Computed values

Q: What does rev-vdW-DF2//r2SCAN+rVV10 give for the etch step (*Si)(*SiH)SiF2 + HF(g) + H2O(g) → (*Si)SiF3 + *SiH2 + H2O(g) (HF breaking the Si-Si chain bond, with H2O as the proton's relay; once the site has reacted with 1 HF) on Si(110):H (1 H per top Si) (1.25 nm² supercell) (remark: not checked against measurements)?
A: The coadsorption energy E_coads of both reactant molecules (negative = bound) is -0.78 eV, the ΔE_rxn with reactants and products at infinite separation is -0.57 eV, the reaction energy E_rxn (separated reactants to separated products, best of the sites sampled) is -0.71 eV, the reaction energy ΔE_r (free reactants to adsorbed products, desorption excluded) is -0.80 eV and the E_des of the gaseous product is 0.22 eV.

Task: estimate the HSE06-D3(BJ)//r2SCAN+rVV10 with a CCSD(T) cluster correction result for the etch step (*O)3Si(SH) + HF(g) + H2O(g) → (*O)2SiF(SH) + *OH + H2O(g) (HF breaking the Si-O back bond, with H2O as the proton's relay) on α-cristobalite SiO2(101) with 4.9 single silanols per nm² (1.63 nm² cell) (remark: not checked against measurements).
Answer: coadsorption energy E_coads of both reactant molecules (negative = bound) -1.19 eV, ΔE_rxn with reactants and products at infinite separation 0.54 eV and reaction energy ΔE_r (free reactants to adsorbed products, desorption excluded) 0.06 eV